Computed values

According to DFT (PBEsol), Zr5Pb3O (space group P63/mcm) has a net magnetic moment of 0.00 μB/atom. At the r2SCAN meta-GGA level, NaSbSe2 (space group Cc, #9) shows a density of 4.44 g/cm³, an energy above competing phases of 12 meV/atom and a cohesive energy of 2.91 eV/atom. Measurements on NaSbSe2 (β, NaCl type, high-temperature modification, Fm-3m) find a density of 4.73 g/cm³ (X-ray density). At the DFT (PBEsol) level, Hf2W2SiH5 (space group P4/nmm, #129) (compare: mixture) shows a volume in PBEsol of 9.69 Å³ per atom and a formation energy in PBEsol of -0.389 eV per atom. At the HSE06 hybrid DFT level, AgTeI (space group P4122, #91) shows a calculated least direct gap of 1.45 eV. According to r2SCAN meta-GGA, SrRh2Cu3 (space group P6/mmm, #191) has a volume of 16.2 Å³/atom. At the DD-r2SCANH with spin-orbit coupling level, thallium(I) perrhenate (space group I41/a, #88) shows an excess of the least direct gap over the band gap by DD-r2SCANH of 0.06 eV. At the r2SCAN meta-GGA level, LiB2O3 (space group P-1, #2) shows a density of 2.14 g/cm³, an energy above competing phases of 150 meV/atom and a cohesive energy of 6.01 eV/atom. At the r2SCAN meta-GGA level, Ta4VSb4 (space group I4/m) shows a formation energy of -0.17 eV/atom. According to r2SCAN+U, rubidium hexafluoronickelate(IV) (space group Fm-3m, #225) has a density of 3.84 g/cm³ and an energy above competing phases of -108 meV/atom. At the r2SCAN+U level, SrLaTiO4 (space group Fmm2) shows a largest atomic moment of 0.61 μB, a magnetisation of 0.00 T and a lead of parallel spins over the best other order of -19 meV per magnetic atom. At the HSE06 hybrid DFT level, thorium nitride fluoride (space group P4/nmm, #129) shows a formation energy of -2.87 eV/atom. According to HSE06 hybrid DFT, BaMg5P4 (space group P2/c, #13) has a calculated least direct gap of 2.19 eV.